Simulation summary

crystal & symmetry & system & functional & remark & surface energy [J/m²] & expt. \\
\hline
antifluorite K2Se & Fm-3m, No. 225 & (111) face, thickness t = 8.6 Å & PET-OMat-S (machine-learned potential) & - & 0.16 & - \\
NbO4Ru & Cmmm, No. 65 & (100) face, thickness t = 6.5 Å & PBEsol & - & 1.08 & - \\
CuAl2-type AgIn2 & - & (101) face, thickness t = 10.8 Å & PBEsol & - & 0.66 & - \\
CuAl2-type CrSb2 & I4/mcm, No. 140 & (101) face, thickness t = 4.3 Å & CHGNet 0.3.0 (machine-learned potential) & - & 0.36 & - \\
Ni2AsI & P-6m2 & (11-20) surface, 7.5 Å film & PET-OMat-S (machine-learned potential) & - & 0.28 & - \\
Ga3P2Sb & Imm2, No. 44 & (010) face, thickness t = 18.2 Å & RPBE & - & 0.65 & - \\
CrFeAs2 & Pmc21 & (010) surface, 18.1 Å film & SevenNet-l3i5 (machine-learned potential) & - & 1.76 & - \\
alpha-GaN & - & (10-10) face, thickness t = 11.2 Å & PBE+D3 & doubtful: it includes the strain energy of another functional's geometry & 1.93 & - \\
CGeSi2 & P-4m2, No. 115 & (100) face, thickness t = 12.2 Å & PET-MAD-S 1.6 (machine-learned potential) & - & 0.89 & - \\
CuPdSn2 & Pnnm, No. 58 & (010) face, thickness t = 3.5 Å & PET-OMat-S (machine-learned potential) & - & 0.73 & - \\
rocksalt ClNa & - & (001) face, thickness t = 5.6 Å & PBEsol & - & 0.16 & surface energy 0.3 J/m² ((001) face, extrapolated to 0 K, cleavage or contact angle) \\
La3Mg & Pm-3m & (111) surface, 8.7 Å film & optB88-vdW & doubtful: it includes the strain energy of another functional's geometry & 0.96 & - \\
C3NbTa2 & I4/mmm, No. 139 & (110) face, thickness t = 6.7 Å & PBE & - & 1.54 & - \\
AlGa2P3 & I-4m2, No. 119 & (100) face, thickness t = 3.9 Å & PBE+D3 & doubtful: it includes the strain energy of another functional's geometry & 0.81 & - \\
HfNi4W & C2/m, No. 12 & (100) face, thickness t = 11.7 Å & PBE & doubtful: it includes the strain energy of another functional's geometry & 2.60 & - \\
S-phase Al2CuMg & - & (001) face, thickness t = 10.6 Å & PET-OMat-S (machine-learned potential) & - & 1.36 & - \\